DFT (r2SCAN) gives the neutral O interstitial (O_i) in Ti4ZnN2 (Cmcm) (42-site supercell) a max. displacement of host atoms of 0.142 angstrom.
AM05 gives MgCdHg3Te5(010) (Imm2) (4.6 Å slab) an EA of 3.3 eV.
r²SCAN+SOC predicts that the (101) surface of La5AgIn4 (P4/mmm) (10.9 Å film) has an electronic DOS in a window of about ±0.2 eV centered on the Fermi energy of 1.122 states/eV per atom.
hybrid DFT (HSE06) gives substitutional Mg on the Pb site (MgPb) in Th5Pb3 (P6_3/mcm) (1 in every 12 substituted) a ΔE_sub of 1.9 eV.